DFT results

hybrid DFT (HSE06) predicts that BaAs2O6 (C2/c) (uniaxial strain ∥ [001]: -0.75%) has a first-shell O bond distance (max.) of 1.883 Å and an average lateral strain of 0.249 %. DFT (r2SCAN) predicts that KAuCl4 (P21/c) has a shortest K–neighbor distance in the first coordination shell of 3.179 Å and a first-shell K bond distance (max.) of 3.561 Å.